First-principles data

1. BeIn2S4 (I-42m): r²SCAN calculated least direct gap 2.17 eV
2. Li2FeMoO6 (R3): r²SCAN net moment 0.00 μB/atom
3. Na2AgAuS2 (C2/c): GGA-PBEsol net moment 0.00 μB/atom
4. NaLiMgO2 (P3m1): r²SCAN volume 10.8 Å³/atom
5. Ni2Mn3O8 (C2/m): GGA-PBE largest atomic moment 2.35 μB, magnetisation 0.45 T, lead of parallel spins over the best other order -140 meV per magnetic atom
6. Cu2HgSiS4 (Pmn21): r²SCAN volume 19.2 Å³/atom
7. Cs3AgF4 (Pm-3m): r²SCAN energy of formation -2.30 eV/atom
8. RbPbCl3 (Cmmm): r2SCAN+rVV10 density 4.79 g/cm³, energy above competing phases 91 meV/atom, cohesive energy 3.30 eV/atom